{"formula": "gamma-Ni", "case": "uniaxial strain ∥ [001]: -0.8%", "xc": "MACE-MPA-0 (machine-learned potential)", "energy difference ΔE with respect to the unstrained lattice [meV per atom]": 0.337, "σ (uniaxial, tension positive) [GPa]": -1.213}
{"formula": "rhombohedral Y2O3", "sg": "R-3c", "case": "(11-20) plane strained biaxially by -0.8%", "xc": "DFT-PBE", "energy difference ΔE with respect to the unstrained lattice [meV per atom]": 1.409, "average in-plane stress (tensile positive) [GPa]": -1.750}